Calculated properties

Compound	Case	Method	Remark	Result
thermal ALD of Cu on Cu(111) from Cu(hfac)2, then O3, then H2	doses: 10 Pa for 2 s then 100 Pa for 10 s then 100 Pa for 10 s, with 5 s purges, hfac: hexafluoroacetylacetonate	a mean-field microkinetic model on rev-vdW-DF2 (worse than guessing on published processes)	this model missed its lab check; the precursor already loosens a ligand as it lands; the model has no sink for the precursor's carbon, so any that stays limits growth; saturation is unsure, as dense layers rebuild the surface; rests on which adsorbates are assumed to crowd each other; the precursor may go on decomposing, so the real window may end far lower; the film may be impure	lowest temperature of the ALD window (scanned from 50 to 400 °C) 375 °C
thermal MoOCl4/SiH4/H2 ALD process for MoSi2 on the Si-terminated (10-11) face of hexagonal MoSi2	doses: 10 Pa for 2 s then 100 Pa for 10 s then 100 Pa for 10 s, with 5 s purges	a mean-field microkinetic model on optB88-vdW//rev-vdW-DF2 (worse than guessing on published processes)	this model missed its lab check; some by-products' volatility is assumed; saturation is unsure, as dense layers rebuild the surface; a dose's limit may be the assumed depth at some temperatures	lowest temperature of the ALD window (scanned from 50 to 400 °C) 375 °C; highest temperature of the ALD window (scanned from 50 to 400 °C) 400 °C
thermal CpCo(CO)2/H2O2 process depositing Co on Co(0001)	doses: 10 Pa for 2 s then 100 Pa for 10 s, with 5 s purges	a mean-field microkinetic model on rev-vdW-DF2 (worse than guessing on published processes)	this model missed its lab check; may miss an oxide, with no Hubbard U; the model has no sink for the precursor's carbon, so any that stays limits growth; rests on which adsorbates are assumed to crowd each other; the precursor may go on decomposing, so the real window may end far lower; the film may be impure	lowest temperature of the ALD window (scanned from 50 to 400 °C) 275 °C
Ru grown on Ru(10-11) by thermal ALD from alternating Ru(C6H6)(chd) and N2H4 pulses	doses: 10 Pa for 2 s then 100 Pa for 10 s, with 5 s purges, chd: 1,3-cyclohexadiene	a mean-field microkinetic model on optB88-vdW//rev-vdW-DF2 (worse than guessing on published processes)	this model missed its lab check; the model has no sink for the precursor's carbon, so any that stays limits growth	lowest temperature of the ALD window (scanned from 50 to 400 °C) 350 °C
thermal ALD of Ir on Ir(100) from Ir(C2H4)2(acac), then NH3	doses: 10 Pa for 2 s then 100 Pa for 10 s, with 5 s purges, acac: acetylacetonate	a mean-field microkinetic model on r2SCAN+rVV10//rev-vdW-DF2 (worse than guessing on published processes)	this model missed its lab check; the precursor already loosens a ligand as it lands; the model has no sink for the precursor's carbon, so any that stays limits growth; saturation is unsure, as dense layers rebuild the surface	lowest temperature of the ALD window (scanned from 50 to 400 °C) 400 °C
thermal ALD Pt on Pt(111), pulse sequence PtF6 → 1,3-cyclohexadiene	doses: 10 Pa for 2 s then 100 Pa for 10 s, with 5 s purges, chd: 1,3-cyclohexadiene	a mean-field microkinetic model on rev-vdW-DF2 (worse than guessing on published processes)	this model missed its lab check; the precursor may go on decomposing, so the real window may end far lower; the film may be impure; by-products leave only because the model's crowding weakens their binding; near this end, the outcome rests on a by-product's vapour pressure, which is very unsure	lowest temperature of the ALD window (scanned from 50 to 400 °C) 75 °C
thermal NiCp(NO)/O2/NH3 ALD of Ni on Ni(111)	doses: 10 Pa for 2 s then 100 Pa for 10 s then 100 Pa for 10 s, with 5 s purges	a mean-field microkinetic model on RPBE//rev-vdW-DF2 (worse than guessing on published processes)	this model missed its lab check; the model has no sink for the precursor's carbon, so any that stays limits growth; saturation is unsure, as dense layers rebuild the surface	lowest temperature of the ALD window (scanned from 50 to 400 °C) 250 °C